First-principles data

We ran DFT (r2SCAN) on LiPSeS2 (space group C2/m) and found that its conduction-band effective mass 10° off the bc-plane normal is 0.86 m_e, its me*[010] is 1.1 m_e and its electron m* at 10° relative to the c axis is 5.2 m_e.
When Ag2KNaSe2 (space group P-3m1, #164) is calculated with r2SCAN+rVV10 shifted to the HSE06 gap, the calculated absorption onset relative to the band gap is 0.01 eV, the direct absorption onset at α = 10 μm⁻¹ is 2.25 eV, the direct contribution to the absorption coefficient at 589 nm is 8.2 per μm and the theoretical maximum power conversion efficiency of a 0.5 μm thick solar cell from direct absorption is 30.7 %.
When LiRb2S6U2 (space group C2/m, #12) is calculated with r2SCAN+rVV10, the magnitude of the U spin magnetic moment with spin-orbit coupling is 1.42 μ_B and the total spin magnetization with SOC is 2.78 μB per formula unit.
When Al11Mg17Pd (space group Cm, #8) is calculated with DFT (r2SCAN), the orbital-resolved DOS at EF for Pd 4d (eV⁻¹ per Pd atom) is 0.16 and the orbital-resolved DOS at EF for Al 3p (eV⁻¹ per Al atom) is 0.32.
When Cr2Te4Zn (space group Fd-3m, #227) is calculated with r2SCAN+rVV10, the orbital-resolved DOS at EF for Zn 3d (eV⁻¹ per Zn atom) is 0.001, the orbital-resolved DOS at EF for Cr 3d (eV⁻¹ per Cr atom) is 0.006, the orbital-resolved DOS at EF for Te 5s (eV⁻¹ per Te atom) is 0.00 and the orbital-resolved DOS at EF for Te 5p (eV⁻¹ per Te atom) is 0.035.
When Ru2ZnGe (space group Fm-3m) is calculated with DFT (r2SCAN), the ΔEf is -0.15 eV/atom.
When Sr2Pd2Cu15 (space group R-3m) is calculated with DFT (r2SCAN), the palladium 4d occupation number per atom is 9.6, the barycentre of the filled part of the Pd 4d band referenced to the Fermi energy is -2.91 eV, the copper 3d occupation number per atom is 9.8 and the barycentre of the filled part of the Cu 3d band referenced to the Fermi energy is -2.93 eV.
When CoTiZr (space group P4/nmm, #129) is calculated with DFT (r2SCAN), the G-modulus is 42.9 GPa, the modulus of elasticity in tension is 117 GPa, the Poisson's coefficient ν is 0.36, the ρ is 6.52 g cm⁻³, the bulk modulus of elasticity is 141 GPa and the universal elastic anisotropy (AU) is 0.54.
When caesium tetrafluorobromate (space group Immm, #71) is calculated with DFT (r2SCAN), the single-crystal elastic constant C44 is 1.0 GPa, the single-crystal elastic constant C55 is 7.1 GPa and the single-crystal elastic constant C66 is 3.9 GPa.
We ran hybrid DFT (HSE06) on triclinic Rb2Cr2O7 (space group P-1) and found that its calculated electronic band gap is 4.27 eV.
We ran DFT (r2SCAN) on Ag6Ga8Mg (space group R-3, #148) and found that its plasma frequency ωp is 5.43 eV, its root-mean-square Fermi velocity is 8.33 ×10⁵ m/s, its λ × ρ0 is 14.6 ×10⁻¹⁶ Ω m², its plasma frequency along the direction where it is lowest is 4.49 eV, its largest principal plasma frequency is 5.84 eV and its product of bulk resistivity and mean free path (ρ0λ) along the optimal axis is 12.7 ×10⁻¹⁶ Ω m².
We ran DFT (r2SCAN) on ThNbN3 (space group Cmcm) and found that its mean Bader effective charge QB of Th is 2.56 e, its mean Bader effective charge QB of Nb is 2.29 e and its mean Bader effective charge QB of N is -1.62 e.